Calculated properties

We ran r2SCAN on Ba4Au8SnBiAs6 (space group I-42m) and found that its electronic DOS in a window of about ±0.4 eV centered on the Fermi energy is 0.326 states/eV per atom.
We ran PBEsol on tetragonal Ga1 O2 Sb1 Se1 (space group P4mm) (biaxially strained by +0.75% in the (001) plane) and found that its calculated band gap Eg is 0.41 eV.